compound & symmetry & case & method & remark & result \\
\hline
polar dissociation of an isolated HfCl4(AsH3) molecule to HfCl3(AsH3)⁺ and Cl⁻ by electron impact & - & - & PBE0-D3(BJ)//ωB97X-D3(BJ) & not checked against measurements & thermochemical threshold energy at 0 K 7.66 eV \\
a-Al2O3 (7.2 OH/nm²) & - & reaction O-H* + Ru(tmm)(CO)3 → O-Ru(CO)3(tmm·H)* (Ru(tmm)(CO)3 = tricarbonyl(trimethylenemethane)ruthenium) at a full inhibitor layer of (dimethylamino)trimethylsilane (bound by SiMe3(NMe2) + H* → SiC3H9* + C2H7N; 2.7 per nm²), 1.11 nm² supercell, gas pressure 10 Pa & transition-state theory on HSE06-D3(BJ)//r2SCAN+rVV10 & not checked against measurements; one patch of a glass that a learned potential made; the product can fall back, so it assumes a further step that takes 1 s; the slab has a lower form; with estimated vibrations & log10 of the net rate per site in s⁻¹, ignoring competing reactions (150 °C) -31.1; log10 of the net rate per site in s⁻¹, ignoring competing reactions (250 °C) -27.8; log10 of the net rate per site in s⁻¹, ignoring competing reactions (350 °C) -25.6 \\
cubic aluminum antimonide & - & Na_Al & r2SCAN+rVV10 with HSE06 band edges & a further charge may be stable & highest stable charge 0.00 e; lowest stable charge -2 e \\
atomic Al adsorbed on Al/Sc-terminated Al3Sc(111) & - & periodic surface cell of 1.16 square nanometres & RPBE//rev-vdW-DF2 & not checked against measurements; at best metastable in rev-vdW-DF2; lies above a mixture of thinner and denser layers in rev-vdW-DF2 & mean formation energy per adsorbate (15.5 per nm², against Al(s)) 0.03 eV \\
an isolated pair of neutral Si and Rb atoms & - & lowest electronic state found, spin-unrestricted & scalar-relativistic Hartree-Fock & unlike r2SCAN's & net number of unpaired spins (0.7 Å apart) 5; net number of unpaired spins (0.8 Å apart) 5 \\
one Al adatom on free-standing monolayer 1H-MoS2 with one Mo replaced by Nb & - & - & RPBE on r2SCAN+rVV10 geometries & not checked against measurements & barrier to pass through the sheet from where it lands 5.21 eV \\
gas-phase dissociative ionization e⁻ + MePO3H2 → CH2P(O)(OH)2 + H⁺ + 2 e⁻ & - & parent molecule: methylphosphonic acid & CCSD(T)//ωB97X-D3(BJ) & not checked against measurements & thermochemical threshold energy at 0 K 18.01 eV \\
Ru (ruthenium) & P63/mmc & substitutional Ta solute on the Ru site at a coherent (10-12) twin boundary & DFT (r2SCAN) & not checked against measurements & segregation energy (on the tighter site in the fault plane, negative if bound) 0.092 eV; segregation energy (on the lowest site near the fault, negative if bound) -0.542 eV \\